DFT results

According to HSE06-D3(BJ)//r2SCAN+rVV10, the reaction O-WF5* + AlHMe2 → O-WHF4* + AlMe2F (ligand swap with a co-reactant; following O-H* + WF6 → O-WF5* + HF; the grafted W is bonded to one O of the surface) on SiO2(101) surface (α-cristobalite) bearing 4.9 OH/nm² as single silanols (1.63 nm² surface cell) (remark: not checked against measurements) has an activation energy from the adsorbed state of 0.67 eV, a transition-state energy relative to the separated reactants of -0.76 eV, a reverse activation energy from the adsorbed products of 1.17 eV and an overall barrier height, largest energy difference between any state and a later, higher one, counting desorption of 1.52 eV.